Calculated properties

Crystal, System, Theory, Remark, Result
amorphous SiO2 with 4.1 OH per 100 Å² of surface, "MoO2Cl2 adsorbed on a full inhibitor layer of (dimethylamino)dimethyl(octyl)silane (bound by SiMe2(nOct)(NMe2) + H* → SiC10H23* + C2H7N; 2.8 per nm²), 1.45 nm² slab cell, gas phase at 10 Pa", transition-state theory on HSE06-D3(BJ)//r2SCAN+rVV10, not checked against measurements; one patch of a glass that a learned potential made; the slab has a lower form; with estimated vibrations, "base-10 logarithm of the equilibrium fractional coverage of the intact adsorbate at 400 °C, without reactions -7.4"
bare molybdenum(110), "MoO2Cl2 adsorbed on a full inhibitor layer of 1-octanethiol (bound by OctSH → C8H17S* + ½ H2; 5.9 per nm²), less one molecule per cell,, 1.54 nm² slab cell, gas phase at 10 Pa", transition-state theory on optB88-vdW//r2SCAN+rVV10, "not checked against measurements; it binds more strongly between the inhibitors; the adsorbed precursor has a lower state, perhaps behind a barrier; the reference layer relaxed to a lower form; with estimated vibrations", "base-10 logarithm of the equilibrium fractional coverage of the intact adsorbate at 400 °C, without reactions -7.6"
"Si0.5Ge0.5(100)-(2×1), with one H on each dimer atom", "(tert-butyl)phosphine adsorbed, 1.22 nm² cell", ωB97M-V//r2SCAN+rVV10, not checked against measurements; one random arrangement of the alloy, "adsorption energy for molecular (undissociated) adsorption, negative if favorable -0.46 eV"
wurtzite CoO(0001) with 5.7 bridging OH per nm² (a model of native cobalt oxide), "Mo(C6H6)2 adsorbed, 1.40 nm² of surface per supercell", transition-state theory on r2SCAN+rVV10, not checked against measurements; a structure isn't fully relaxed, Arrhenius Ea for molecular desorption at 250 °C 0.71 eV; base-10 logarithm of the Arrhenius A factor for non-dissociative desorption in s⁻¹ at 250 °C 16.5; decadic logarithm of the molecular desorption rate constant in s⁻¹ at 150 °C 8.0; decadic logarithm of the molecular desorption rate constant in s⁻¹ at 250 °C 9.7; decadic logarithm of the molecular desorption rate constant in s⁻¹ at 350 °C 10.8; decadic logarithm of the molecular desorption rate constant in s⁻¹ at 450 °C 11.5